V_O–NH complex near the m-HfO2(001)/a-SiO2 interface, 0.7 Å from interface 1, on the monoclinic HfO2 side by r2SCAN (remark: one site in one model; the same calculation in HSE06 missed its lab check) => height of the +2/0 charge-state transition level above the valence band maximum of monoclinic HfO2 1.37 eV